Calculated properties

According to HSE06, a nearest-neighbor C(O)–Ti(Hf) pair in ordered Hf0.5Zr0.5O2 (Pc) (polar orthorhombic phase, Hf and Zr in alternate (001) planes, charge -1, spin 1/2, on the O site with 2 Hf and 1 Zr at a mean 2.11 Å, about C1 symmetry, nucleus: Ti with 1 C at 1.90 Å and 6 O at 2.06 to 2.42 Å, part of the defect, 1.9 Å from the atom with the most spin) (remark: transition-metal guests' couplings missed their lab check; this charge is never the stable one; much of the isotropic part may be the PAW potential's error; the orbital term is left out, and may be large) has a principal ⁴⁷Ti hyperfine value (smallest in size) of -0.30 MHz, a principal ⁴⁷Ti hyperfine value (middle in size) of 1.02 MHz, a principal ⁴⁷Ti hyperfine value (largest in size) of 6.96 MHz and a core-polarization part of the isotropic ⁴⁷Ti hyperfine coupling of 3.98 MHz.